Simulation summary

1. trigonal BrCdI in P3m1, No. 156: r2SCAN+rVV10 cell volume per atom 32 Å³ per atom
2. cubic Cr4GaW in F-43m, No. 216: r²SCAN ⟨V_Bader⟩(W) 17.8 Å^3, ⟨V_Bader⟩(Cr) 11.1 Å^3, ⟨V_Bader⟩(Ga) 13.4 Å^3
3. monoclinic Ce2K2MnSe6 in C2/m, No. 12: r2SCAN+rVV10 calculated smallest direct gap 0.58 eV
4. tetragonal BiTe3Th4 in P4/mmm, No. 123: r2SCAN+rVV10 shortest Th–Te distance 3.33 Å, shortest Bi–Th distance 3.34 Å
5. rhombohedral Au2Bi4Pd in R-3m, No. 166: r2SCAN+rVV10 DOS at E_F 0.44 per eV per atom
6. triclinic C7H6ClNO2 in P-1, No. 2: r2SCAN+rVV10 electron density-of-states effective mass 9.4 mₑ, effective conduction band density of states (300 K) 7.2e+20 per cm³, energy offset of the second conduction band from the first 0.00 eV, hole effective mass 9.0 mₑ, hole DOS effective mass 6.9 mₑ, hole effective density of states (Nv) at 300 K 4.6e+20 per cm³
7. monoclinic strontium scandate (SrSc2O4) in C2/c, No. 15: r²SCAN effective electron mass at 5° to the ab-plane normal 2.5 mₑ, electron effective mass along the b axis 2.7 mₑ, electron m* at 5° relative to the a axis 11 mₑ
8. trigonal Cm2CBr2 in P-3m1, No. 164: HSE calculated bandgap 0.3 eV